Computed values

[band alignment (HSE06, as a correction to r2SCAN+rVV10)] monoclinic Dy3CdO2(BH4)2Br4F (Pm), (001) face (remark: 4f levels left out): barrier height min(Φe, Φh) from GaAs at the HSE06 level = 0.55 eV, VBO for holes coming from GaAs (HSE06, most stable face) = 2.64 eV, E_CBM − E_CBM(GaAs) for the most stable facet in HSE06 = 0.55 eV